Q: What does HISS give for V_Ag^{×} (4-fold site) in BaAg2Al2 intermetallic in P4/nmm (supercell size: 30 atoms)?
A: The electronic density of states near the Fermi level (within about 0.4 eV) is 0.445 states/eV per atom.

Task: estimate the mBEEF result for Vac_Ta^{×} (site 1 of 5) in tantalum tungsten vanadium carbide (Ta5W2VC8) in Cm (supercell size: 48 atoms).
Answer: electronic density of states near the Fermi level (within about 0.4 eV) 0.331 states/eV per atom

Q: What does vdW-DF-cx give for In_Hf (13-fold site) in hafnium telluride (Hf5Te4) in I4/m (1 of 15 replaced)?
A: The electronic density of states near the Fermi level (within about 0.4 eV) is 0.554 states/eV per atom.

Task: estimate the r2SCAN+D3(BJ)-ATM result for ZrNbCN in P4mm.
Answer: electronic density of states near the Fermi level (within about 0.4 eV) 0.336 states/eV per atom

Q: What does r2SCAN-L give for Ta_Pt (site 3 of 3) in Pt3Al intermetallic in P4/mbm (1 of 24 replaced)?
A: The electronic density of states near the Fermi level (within about 0.4 eV) is 0.425 states/eV per atom.

Task: estimate the r2SCAN-L result for In_Sb in hafnium titanium bismuth antimonide (Hf2Ti2BiSb) in I4mm (1 of 5 replaced).
Answer: electronic density of states near the Fermi level (within about 0.4 eV) 0.696 states/eV per atom

Task: estimate the HSE06 result for K_Sr in SrPd4In intermetallic in F-43m (with 25% potassium) (remark: doubtful).
Answer: electronic density of states near the Fermi level (within about 0.4 eV) 0.356 states/eV per atom

Task: estimate the r2SCAN+rVV10 result for V_Ag^{×} (site 3 of 7) in AuAg14Bi intermetallic in Amm2 (supercell size: 32 atoms).
Answer: electronic density of states near the Fermi level (within about 0.4 eV) 0.285 states/eV per atom

Q: What does PBEsol give for Mg substituting for In in TiIrRhIn in I-4m2 (1 in 8)?
A: The electronic density of states near the Fermi level (within about 0.4 eV) is 0.323 states/eV per atom.

Task: estimate the PBEsol result for titanium cobalt iridium germanide (Ti2CoIrGe2) in Pmc21.
Answer: electronic density of states near the Fermi level (within about 0.4 eV) 0.743 states/eV per atom and E_mix (ref. TiIrGe and TiCoGe, both Pnma) 3.358 meV per atom

Q: What does PBEsol give for MnFe5Ni6 intermetallic in P4/mmm?
A: The electronic density of states near the Fermi level (within about 0.4 eV) is 0.945 states/eV per atom, the spin polarization near the Fermi level is -4.47 %, the G_Hill is 108.5 GPa, the Young's modulus E in the Hill approximation is 276.7 GPa, the C11 is 392.9 GPa and the C12 is 42.66 GPa.

Q: What does SCAN+rVV10 give for a neutral Au interstitial in Au2InAl3 in P-4m2 (24-atom cell)?
A: The electronic density of states near the Fermi level (within about 0.4 eV) is 0.246 states/eV per atom.

Task: estimate the SCAN+rVV10 result for Mg_In in L21 HfAu2In (1 of 8 replaced).
Answer: electronic density of states near the Fermi level (within about 0.4 eV) 0.269 states/eV per atom

Q: What does rev-vdW-DF2 give for tungsten molybdenum oxide (WMo2O8) in P-3m1?
A: The electronic density of states near the Fermi level (within about 0.4 eV) is 0.286 states/eV per atom.

Task: estimate the r2SCAN result for a neutral Sr interstitial in SrLaGa2 in P-1 (32-atom cell).
Answer: electronic density of states near the Fermi level (within about 0.4 eV) 0.619 states/eV per atom

Q: What does LDA give for V_Ga^{×} (site 2 of 6) in Ga6PSb5 in Pm (supercell size: 24 atoms)?
A: The electronic density of states near the Fermi level (within about 0.4 eV) is 0.326 states/eV per atom.